| Crystal | Space group | Case | Theory | Remark | A_iso(⁶⁹Ga) [MHz] | Axial hyperfine coupling constant b of ⁶⁹Ga (with A∥ = a + 2b) [MHz] |
|---|---|---|---|---|---|---|
| β-Ga2O3 | C2/m | Al on Ga's site next to Ca on Ga's site, charge 0, spin 1/2, on the Ga site with 6 O at a mean 2.00 Å and the Ga site with 6 O at a mean 2.00 Å, about C1 symmetry, nucleus: Ga with 4 O at 1.81 to 1.92 Å, 1.92 Å from the atom with the most spin | DD-PBE0 on HSE06 geometries | the isotropic part lacks core polarization | -69.6 | 1.96 |